DFT results

With r²SCAN, we obtain for monoclinic Sc2GaAlN4 (C2/m, monoclinic) a ΔE_f of -1.47 eV/atom. Calculations on TlSnI3 (R-3) with PET-OMat-S (machine-learned potential) yield a ΔE_f of -0.71 eV/atom. Calculations on tetragonal TaNi (P4/nmm, tetragonal) ((001) in-plane biaxial strain of +1.5%) with r²SCAN yield a computed electronic band gap of 0.00 eV. Calculations on orthorhombic MoWAl (Fmm2, orthorhombic) (lattice fixed to that of TiWAl) with r²SCAN yield a mean nearest-neighbour (NN) spacing of 2.697 Å and an average of the 14 shortest interatomic distances from the Mo site of 2.926 Å.